First-principles data

AuAg3 (P6_3/mmc) by PBE+D3(BJ) -> formation energy 0.0 eV/atom
SiGe5P8 (Pm) by GGA-PBEsol -> formation energy 0.2 eV/atom
KMnTiF7 (Cmcm) by PBE+U -> formation energy -3.4 eV/atom
AlGaN2 (P-6m2) by PET-MAD-S 1.6 (machine-learned potential) (remark: doubtful: it includes the strain energy of another functional's geometry) -> formation energy -0.6 eV/atom
Mg2Cd2SeTe3 (Pmmm) by GGA-PBEsol -> formation energy -0.6 eV/atom
caesium germanium iodide (P4/mbm) by r²SCAN -> formation energy -1.1 eV/atom
CdIn2Te4 (P1) by PET-MAD-S 1.6 (machine-learned potential) -> formation energy -0.5 eV/atom
Sn2GeSi5 (Cmm2) by GGA-PBE -> formation energy 0.1 eV/atom
LiSb2NbO6 (P4mm) by LDA (remark: doubtful: it includes the strain energy of another functional's geometry) -> formation energy -2.0 eV/atom
TiSnS2Se2 (P3m1) by PET-OMat-S+D3(BJ) (machine-learned potential) -> formation energy -0.8 eV/atom
In5PAs4 (I-4m2) by r²SCAN -> formation energy -0.4 eV/atom
copper scandium oxide (P4/mmm) by GGA-PBE -> formation energy -1.8 eV/atom
Mo3ReS6Se2 (P3m1) by PBE+D3(BJ) -> formation energy -0.8 eV/atom
Si8C7Ge (P3m1) by rev-vdW-DF2 -> formation energy -0.1 eV/atom
ScAlN2 (R-3m), R-3m order with 38% unlike pairs by LDA (remark: doubtful: it includes the strain energy of another functional's geometry) -> formation energy -1.9 eV/atom
Mg2SnSiO6 (R3) by r²SCAN (remark: doubtful: it includes the strain energy of another functional's geometry) -> formation energy -2.6 eV/atom
CoRuSi2 (P4mm) by PET-OMat-S (machine-learned potential) -> formation energy -0.4 eV/atom
K2TaSbO6 (P4/mmm) by revTPSS (remark: doubtful: it includes the strain energy of another functional's geometry) -> formation energy -2.1 eV/atom
InAlAsBi (Pmm2) by GGA-PBE -> formation energy -0.1 eV/atom
cubic boron arsenide by optB88-vdW -> formation energy 0.0 eV/atom
CuGaSn2O6 (R3) by GGA-PBEsol -> formation energy -1.5 eV/atom
ZrPt3SSe7 (P3m1) by PBE+D3(BJ) -> formation energy -0.7 eV/atom
SnGe3O8 (Immm) by MACE-MPA-0 (machine-learned potential) -> formation energy -1.8 eV/atom
Hg2Zn2S3Se (P3m1) by LDA (remark: doubtful: it includes the strain energy of another functional's geometry) -> formation energy -0.5 eV/atom